Computed values

## Mg2 N2 Sr1 (space group P6$_3$/mmc)
HSE06 hybrid DFT results
average volume per atom: 14.2 A^3/atom

## ZnAs6 (space group Cm), (201) surface
r2SCAN meta-GGA results
E$_{surf}$: 0.37 J m⁻²